| Crystal | Symmetry | System | Method | Remark | Substitution energy E_sub [eV] |
|---|---|---|---|---|---|
| TaMoSe2Te2 | P3m1 | antimony-on-tellurium substitution (site 1 of 4), 1 out of 12 | rVV10 | - | 1.06 |
| beta-MoB2 | R-3m | Mn substituting for Mo, 1 in 8 | HSE06 | doubtful: a missing or small moment may come from starting with too little spin, or none | 2.84 |
| Ag5Bi2O6 | P-31m | copper-on-silver substitution (3-fold site), 1 out of 15 | r²SCAN | - | -0.29 |
| scheelite scandium vanadate | - | indium-on-scandium substitution, 1 out of 4 | PBEsol | - | 5.32 |
| HfIrCu4 | F-43m | tantalum-on-hafnium substitution, 1 out of 4 | r²SCAN | - | 0.70 |
| hafnium pentatelluride | Cmcm | tin-on-hafnium substitution, 1 out of 6 | LDA | doubtful: it includes the strain energy of another functional's geometry | 3.49 |
| Ca2CrTaO6 | C2/m | titanium-on-chromium substitution, 1 out of 4 | PBEsol | not the ground state | -2.55 |
| Au2CuAlTe4 | I-42m | tin-on-copper substitution, 1 out of 4 | PET-MAD-S 1.6 (machine-learned potential) | - | -0.24 |
| Ba2Mg4In3Ga | C222 | zinc-on-indium substitution (4-fold site), 1 out of 9 | HSE06 | - | 0.50 |
| MoSi2-type Au2Al | - | palladium-on-aluminum substitution, 1 out of 9 | HSE06 | doubtful: it includes the strain energy of another functional's geometry | 0.45 |
| Ta2Mo3C2N3 | P3m1 | chromium-on-molybdenum substitution (site 1 of 3), 1 out of 12 | r²SCAN | - | 0.76 |
| NaMgAsO4 | I-4 | molybdenum-on-arsenic substitution, 1 out of 5 | r²SCAN | - | -0.70 |
| L12 VPd3 | - | bismuth-on-palladium substitution, 1 out of 24 | PBEsol | doubtful | 1.16 |
| zinc silicate-V | Imma | boron-on-silicon substitution, 1 out of 4 | PBEsol | - | 3.63 |
| Ga4BP5 | I-4m2 | antimony-on-phosphorus substitution (site 2 of 3), 1 out of 25 | r²SCAN | - | 0.86 |
| palladium ditelluride | P-3m1 | nitrogen-on-tellurium substitution, 1 out of 18 | r²SCAN | - | 4.25 |
| gamma2-Mn5Al8 | R3m | Hg substituting for Al (next to 8 Al and 3 Mn), 1 in 16 | HSE06 | doubtful | 0.38 |
| Hf3Ru4Ge | Pmmm | aluminum-on-germanium substitution, 1 out of 4 | r²SCAN | - | -1.21 |
| Ta2GaC MAX phase | P63/mmc | Li substituting for Ga, 1 in 8 | r2SCAN+rVV10 | - | 1.29 |
| In2S2Se | C2/c | mercury-on-indium substitution, 1 out of 12 | MACE-MPA-0 (machine-learned potential) | - | 1.48 |
| β-diniobium carbide | - | tin-on-niobium substitution, 1 out of 18 | MS-PBEl | doubtful: it includes the strain energy of another functional's geometry | 3.07 |
| SbPbF7 | P-1 | Sn substituting for Pb, 1 in 4 | mBEEF | doubtful: it includes the strain energy of another functional's geometry | 0.56 |
| SrAgO2 | P4/mmm | sulfur-on-oxygen substitution, 1 out of 16 | MACE-MPA-0 (machine-learned potential) | - | 1.43 |
| HfVSi2O7 | C2 | fluorine-on-oxygen substitution (site 1 of 4), 1 out of 21 | PBEsol | - | 2.43 |